Simulation summary

β-SiC, P_{Si}–V_{Si} complex, 3C polytype, charge -1, spin 1, about Cs symmetry, nucleus: Si with 4 C at 1.82 to 1.91 Å, 1.82 Å from the atom with the most spin, mean of 2 alike
functional: DD-PBE0 on HSE06 geometries
remark: the isotropic part lacks core polarization
²⁹Si isotropic hyperfine coupling constant: 12.0 MHz
²⁹Si anisotropic HFCC A_aniso (A∥ = A_iso + 2A_aniso): 0.10 MHz

diamond cubic Si [No. 227], Zn_{Si}–Cr_{i} complex, charge 0, spin 2, about Cs symmetry, nucleus: Si with 3 Si at 2.34 to 2.36 Å, 1 Zn at 2.53 Å and 1 Cr at 2.61 Å, 2.61 Å from the atom with the most spin, mean of 2 alike
functional: DD-PBE0 on HSE06 geometries
remark: the isotropic part lacks core polarization
²⁹Si isotropic hyperfine coupling constant: 16.3 MHz
²⁹Si anisotropic HFCC A_aniso (A∥ = A_iso + 2A_aniso): 2.45 MHz